Computed values

Compound  Space group  System  Functional  Remark  Result
Rh(111) with 1.0×10¹⁴ cm⁻² F adsorbed on the terrace  -  etch step *RhF + *F → RhF2(g) (the Rh is an adatom, and takes F from the terrace), 0.99 nm² supercell  r2SCAN+rVV10  not checked against measurements; r2SCAN+rVV10's magnetism here may be an artefact; the open-shell product is less sure  reaction energy including product desorption 3.20 eV; desorption energy of the volatile product 3.57 eV
V  Im$\bar{3}$m, #229  C in an interstitial position, lowest-energy site, C coordinated by 6 V, C from CH$_{4}$ with H$_{2}$ released  r2SCAN meta-GGA  this method missed its lab check on heats of solution; run without spin, though r2SCAN would give the crystal moments  E$_{sol}$ (no ZPE) 0.10 eV; E$_{sol}$ (with ZPE) -0.45 eV
LaIrSi3  I4mm  r2SCAN structure  PBEsol + Boltzmann transport with a constant relaxation time  the same calculation in r2SCAN missed its lab check on Hall coefficients for a constant mean free path  initial slope dρ_H/dB of the ordinary Hall resistivity for B ∥ a at 295 K (negative if electron-like) 0.538 ×10⁻¹⁰ m³/C; ordinary Hall coefficient R$_{0}$ in the low-field limit (T = 295 K, H ∥ c, negative for electrons) 3.82 ×10⁻¹⁰ m³/C; direction-averaged ordinary low-field Hall coefficient R$_{H}$ at 295 K (negative for electrons) 1.63 ×10⁻¹⁰ m³/C
amorphous InGaZnO4 of low density (5.24 g/cm³)  -  O atom (bonded to 3 In and 1 Ga; 2.86 Å from the defect) at an O vacancy holding two H (charge 0; as two H on metals; the missing O was bonded to 2 Ga and 1 Zn; nearest metals Ga at 1.9 Å, Zn at 2.1 Å, Ga at 2.2 Å, In at 3.4 Å and Ga at 3.7 Å)  r2SCAN meta-GGA  such values missed their lab check; a learned potential made the glass  C_Q (e²qQ/h) of ¹⁷O 2.51 MHz; electric field gradient asymmetry parameter 0.27
wurtzite AlN with Sc on 41.7% of the cation sites  -  (0001) film at -2% biaxial strain, one quasi-random Al28Sc20N48 cell, lowest unconstrained path found for polarization reversal in 48 formula units  HSE06 on r2SCAN+rVV10 geometries  not checked against measurements  energy barrier to polarisation reversal, ΔE$_{b}$ 64.5 meV per formula unit
otherwise H-covered Si(001)-2×1 with rebonded SB steps  -  reaction AsH2* + H* → AsH* + H2(g) (elimination from an adsorbed fragment; the group's H leaves with the other site's H) at two neighbouring rebonded atoms at a step's foot (Si-AsH2 and Si-H), 4.73 nm² cell  RPBE//r2SCAN+rVV10  not checked against measurements; its electronic state is in doubt; the path's product lies well above the lowest  reaction energy to the separated products 1.82 eV; desorption energy of the gas-phase product -0.11 eV
an isolated pair of neutral Kr and Tc atoms  -  lowest electronic state found, relative to the separate atoms  scalar-relativistic PBE0  not checked against measurements  energy relative to the separated atoms at R = 0.7 Å 751.3 eV; energy relative to the separated atoms at R = 0.8 Å 470.9 eV; energy relative to the separated atoms at R = 0.9 Å 300.7 eV; energy relative to the separated atoms at R = 1 Å 192.7 eV; energy relative to the separated atoms at R = 1.1 Å 124.1 eV; energy relative to the separated atoms at R = 1.2 Å 81.28 eV
extra aluminum atom in compacted amorphous SiO$_{2}$  -  charge state +1, averaged over cells  r2SCAN+rVV10 on r2SCAN geometries  not checked against measurements; the glass is a bond-switching model  effective migration barrier over 10 Å, measured from the lowest site 2.54 eV
monoclinic HfO2  P21/c  interstitial Ti, charge -1, spin 1/2, about C1 symmetry, nucleus: O with 4 Hf at 2.12 to 2.24 Å, 4.53 Å from the atom with the most spin  PBEsol on HSE06 geometries  the sign means little, as η is near 1  ¹⁷O quadrupole coupling constant -0.52 MHz
H-terminated 4H-SiC(000$\bar{1}$) with bilayer steps  -  reaction Cl(g) + H* → HCl(g) (abstraction by a radical) at a surface Si atom at a step's edge, 2.62 nm² supercell  r2SCAN+rVV10  a carrier lies partly on the slab's underside; the surface has already gained unpaired spins  ΔZPE_ads before reaction -0.08 eV
amorphous Al$_{2}$O$_{3}$ surface with an OH density of 7.2 nm⁻²  -  reaction OH* + Si(nBu)(OH)3 → C4H11O3Si* + H2O (Si(nBu)(OH)3 = butyltrihydroxysilane), surface cell area 1.11 nm²  rev-vdW-DF2//r2SCAN+rVV10  r2SCAN+rVV10 missed its lab check on barriers; one patch of a glass that a learned potential made; the slab has a lower form  surface reaction barrier starting from the adsorbed state 0.74 eV; E$_{TS}$ − E(separated reactants) -1.12 eV
gas-phase ion-pair formation e⁻ + SiMe2(NEtMe) → SiMe(NEtMe)⁺ + CH3⁻ + e⁻  -  -  r2SCAN-D4//ωB97X-D3(BJ)  not checked against measurements  minimum energy thermochemically required for the reaction at 0 K 9.41 eV
bare Ru(0001) vs. amorphous Si$_{3}$N$_{4}$, NH$_{2}$ and NH densities 4.3 and 4.3 nm⁻²  -  initial uptake of tetrakis(dimethylamido)titanium after the inhibitor acetic acid (100 Pa; a layer with a one-molecule gap in each cell wherever it stays), partial pressure of the precursor: 10 Pa  transition-state theory on optB88-vdW//r2SCAN+rVV10 (no better than guessing on published processes)  r2SCAN+rVV10 missed its lab check on sticking probabilities; first steps on ideal surfaces, not a film's selectivity; one patch of a glass that a learned potential made; the slab has a lower form; this approach missed its lab check on selectivity; uptake on Ru(0001) is rough; uptake on Si3N4 is rough  base-10 logarithm of the uptake rate on Ru(0001) relative to Si$_{3}$N$_{4}$ at 150 °C -10.7; base-10 logarithm of the uptake rate on Ru(0001) relative to Si$_{3}$N$_{4}$ at 250 °C -9.2; base-10 logarithm of the uptake rate on Ru(0001) relative to Si$_{3}$N$_{4}$ at 350 °C -8.2
reaction Cu(Me-amd)* → Cu* + Me-amd* on Cu(111)  -  Me-amd: N,N'-dimethylacetamidinate  optB88-vdW//rev-vdW-DF2  the same calculation in rev-vdW-DF2 missed its lab check; the saddle has no imaginary mode on a rigid slab  forward barrier E$_{a}$,fwd, referenced to the adsorbed reactant 0.13 eV; apparent activation energy relative to the gas-phase reactant -2.96 eV
N on O's site in amorphous In-Zn oxide (In:Zn = 1:2)  -  at an O site originally bonded to Zn at 1.88 Å, In at 2.03 Å, In at 2.05 Å  DD-PBE0  a learned potential made the glass; not checked against measurements, and a related check on crystals missed; a single hole may be bound too weakly; one site in one model  charge-state transition level (0/+) under the CBM 1.06 eV; charge-state transition level (-/0) under the CBM 1.00 eV; charge-state transition level (0/+) referenced to the VBM 1.63 eV; charge-state transition level (-/0) referenced to the VBM 1.69 eV
a-GaZnO (Ga:Zn = 5:1)  -  H atom (neighbours Ga at 1.58 Å (which has 3 O), Ga at 1.77 Å (4 O); nearest O at 2.30 and 2.46 Å) at an O vacancy holding two H (charge +1; as unbonded H and H on metal; the missing O was bonded to 3 Ga; nearest metals Ga at 1.7 Å, Ga at 2.1 Å, Ga at 2.5 Å, Ga at 3.0 Å and Ga at 3.4 Å)  HSE06 on r2SCAN geometries  a learned potential made the glass; this form is never the stable one in HSE06  atomic s spin population ρ$_{s}$ in the PAW sphere 0.001 electrons
5-layer stack of BN in Ab Ba Ac Ba Ab stacking  -  stacking written from the bottom layer up, anion sites capitalized  HSE06 on r2SCAN+rVV10 geometries  not checked against measurements  difference in mean electrostatic potential at the atomic sites (layer 2 minus layer 1, counted from the bottom) 23.3 mV; difference in mean electrostatic potential at the atomic sites (layer 3 minus layer 2, counted from the bottom) 112.2 mV; difference in mean electrostatic potential at the atomic sites (layer 4 minus layer 3, counted from the bottom) -112.2 mV; difference in mean electrostatic potential at the atomic sites (layer 5 minus layer 4, counted from the bottom) -23.3 mV
a-GaZnO (Ga:Zn = 1:5)  -  Zn atom (with a share of the trapped electrons; neighbours O at 2.02, 2.06 and 2.17 Å; nearest metal Zn at 2.51 Å; 3.29 Å from the defect) at an O vacancy holding one H (charge -1; as H on metal; the missing O was bonded to 4 Zn; nearest metals Zn at 1.8 Å, Zn at 1.8 Å, Zn at 2.2 Å, Zn at 2.7 Å and Zn at 3.3 Å)  LAK on r2SCAN geometries  such values missed their lab check; a learned potential made the glass; metals trap two of the electrons, and in HSE06 such forms are almost never as stable as charge +1; the sign means little, as η is near 1  ⁶⁷Zn quadrupolar coupling constant C_Q 19.6 MHz; electric field gradient asymmetry parameter 0.88
gas-phase reaction BiCl2Br → BiCl2 + Br  -  -  PBE0-D3(BJ)  not checked against measurements  bond dissociation enthalpy, ΔH_298 252.6 kJ mol⁻¹; reaction entropy at 298 K and 1 bar 126 J/(mol K)
gas-phase DI channel e⁻ + ZrF(NH$_{2}$) → 2e⁻ + Zr(NH$_{2}$)⁺ + F  -  -  CCSD(T)//ωB97X-D3(BJ)  not checked against measurements; a ground state's spin is unsure  minimum energy thermochemically required for the reaction at 0 K 12.77 eV
amorphous phase of Zr$_{2}$Al$_{2}$O$_{7}$  -  reaction Al-O + H2O → Al-OH + H-O of one molecule with one Al-O bond, single site picked for low TS energy, d(Al–O) = 1.81 Å, attacked Al coordination 5 O, leaving O coordination 1 Al + 2 Zr, angles to the bond at that O = 101°, 125°  r2SCAN+rVV10  a learned potential made the glass  calculated zone-centre energy gap of the cell prior to the molecule's arrival 3.92 eV; calculated supercell band gap at Γ with the unreacted molecule nearby 3.88 eV
FeSi-type RuSi  -  Cu in an interstitial position  HSE06 hybrid DFT  an unsure finite-size correction; a lower state may be missing; spin-orbit coupling matters here, and is left out; less sure for a partly filled d or f shell; this method missed its lab check  charge-state transition level (0/+) referenced to the VBM 0.45 eV; charge-state transition level (0/+) under the CBM 0.30 eV
AlF-covered Mo(111)  -  supercell area of 1.2 nm²  RPBE//rev-vdW-DF2  not checked against measurements  average E$_{ads}$ at 0.8 adsorbates/nm², negative for exothermic adsorption -2.71 eV; average E$_{ads}$ at 3.3 adsorbates/nm², negative for exothermic adsorption -2.74 eV; average E$_{ads}$ at 5.8 adsorbates/nm², negative for exothermic adsorption -2.67 eV; average E$_{ads}$ at 7.5 adsorbates/nm², negative for exothermic adsorption -2.64 eV; average E$_{ads}$ at 9.2 adsorbates/nm², negative for exothermic adsorption -2.56 eV; average E$_{ads}$ at 11.6 adsorbates/nm², negative for exothermic adsorption -2.49 eV
a shorted capacitor of wurtzite Al0.67Sc0.33N (0001) between Al(111) electrodes  -  8 cation planes thick, ordered alloy with zigzag chains of the rarer cation, fcc Al strained to fit the film, abrupt single-domain model  r2SCAN+rVV10  the same calculation in HSE06 missed its lab check; an electrode reconstructed  electron Schottky barrier height with polarization pointing away from the interface 0.97 eV; n-type SBH (polarization into the interface) 1.14 eV; p-type Schottky barrier with polarisation pointing away from the interface 2.38 eV; E$_{F}$ − E$_{V}$ at the interface that the polarisation points towards 2.22 eV
In$_{2}$O$_{3}$ (amorphous)  -  O atom (bonded to 3 In; 3.93 Å from the defect) at interstitial H (charge -1; as H on metal; nearest metals In at 1.9 Å, In at 2.0 Å, In at 2.9 Å, In at 3.0 Å and In at 3.2 Å)  LAK on r2SCAN geometries  such values missed their lab check; a learned potential made the glass; usually not the lowest form at this charge  C_Q (e²qQ/h) of ¹⁷O 4.76 MHz
low-cristobalite SiO$_{2}$ (101) facet terminated by single silanols at 4.9/nm²  -  O atom (in C3H8ClOSi; bonded to H and Si; accepting an H bond from O, donating an H bond to O) of the adsorbed product of the step O-Si(nPr)Cl2* + H2O → O-Si(nPr)Cl(OH)* + HCl (earlier: Si(nPr)Cl3 binds at O-H and loses Cl as HCl), adsorption density 0.61 nm⁻²  r2SCAN ΔSCF on r2SCAN+rVV10 geometries  not checked against measurements; the product may have lower forms  shift in O 1s core ionisation energy relative to oxygen attached to 2 H in H$_{2}$O gas -1.64 eV; initial-state term of ΔE$_{B}$(O 1s) relative to O attached to 2 H in H$_{2}$O gas 0.59 eV; screening contribution to the O 1s binding energy shift with respect to O bound to 2 H atoms in gaseous H$_{2}$O -2.23 eV
a-InGaO (In:Ga = 1:1)  -  O atom (bonded to 2 In and 1 Ga; 2.68 Å from the defect) at interstitial H (charge -1; as a hydroxyl; nearest metals Ga at 2.4 Å, Ga at 2.5 Å, In at 2.7 Å, In at 2.7 Å and Ga at 2.7 Å)  r2SCAN meta-GGA  not checked against measurements; a learned potential made the glass; metals trap two of the electrons, and in HSE06 such forms are almost never as stable as charge +1; includes a lasting rearrangement of the glass; without the cell's charged background, about 0.2 eV higher per unit of positive charge; with the core hole its sign may differ  O 1s binding energy shift in the initial-state approximation, relative to the O mean in the pristine film -0.46 eV; initial-state O 1s core-level shift (CLS) from the same atom's binding energy in the pristine structure -0.30 eV
β-Si$_{3}$N$_{4}$(10$\bar{1}$0) after N → 3 F substitution at 3.0 sites/nm² on the clean surface  -  1.32 nm² supercell  r2SCAN+rVV10  a rebuilt layer, which a real surface needn't reach  change in the vacuum level from the unmodified surface, with potentials aligned deep in the slab 0.78 eV
gaseous SbH2(NEtMe)  -  name: (ethylmethylamido)dihydridoantimony  ωB97M-V//ωB97X-D3(BJ)  -  contribution of nitrogen 2p atomic orbitals to the molecular orbital that loses an electron on vertical ionization 70 %; contribution of hydrogen 1s atomic orbitals to the molecular orbital that loses an electron on vertical ionization 17 %; contribution of carbon 2p atomic orbitals to the molecular orbital that loses an electron on vertical ionization 8 %; root-mean-square radius of the orbital emptied on vertical ionisation 1.6 Å
Ge  -  H in an interstitial position, charge state -1, free-carrier scattering neglected, defect concentration 1 × 10²⁰ cm⁻³  HSE06 (partly with r2SCAN force constants) + T-matrix and Boltzmann transport  the same calculation in r2SCAN missed its lab check on dopants that give free carriers; from a small supercell, whose images affect the defect strongly  lattice thermal conductivity κ$_{L}$ at room temperature with the defect modeled as a massless force-constant perturbation 47.7 W/mK
the gas-phase reaction Si(allyl)F3 → SiF3 + allyl  -  -  PBE0-D3(BJ)  not checked against measurements  bond dissociation enthalpy, ΔH_298 333.2 kJ mol⁻¹; reaction entropy at 298 K and 1 bar 165 J/(mol K)
0.25 ML O(hcp)/Ru(0001)-(2×2)  -  surface Ru atom (bonded to O and 9 Ru, and to C of the adsorbate; 1.0 Å below the adsorbate-free surface's top heavy atom) beside the adsorbed product of the step Ru(EtCp)2 → Ru(EtCp)* + EtCp*, adsorption density 0.99 nm⁻²  PBEsol ΔSCF on r2SCAN+rVV10 geometries  its lab check passed, but had no case like this; the product may have lower forms  BE(Ru 3d5/2) relative to the Fermi edge with single-line experimental calibration 279.92 eV; Ru 3d5/2 core-level shift with respect to the substrate line -0.07 eV